DFT results

a mean-field microkinetic model on RPBE//rev-vdW-DF2 (worse than guessing on published processes) gives Rh deposition on an Rh(111) substrate by thermal ALD with sequential exposures to Rh(C5H7O2)(CO)2 and O3 (doses: 10 Pa for 2 s then 100 Pa for 10 s, with 5 s purges, acac: acetylacetonate) (remark: this model missed its lab check; the model has no sink for the precursor's carbon, so any that stays limits growth; no growth of Rh, with solid RhO2 favoured; that may be false, as this functional puts deposition too far uphill) a net Rh deposition per ALD cycle at 100 °C of 0.00 atoms/nm².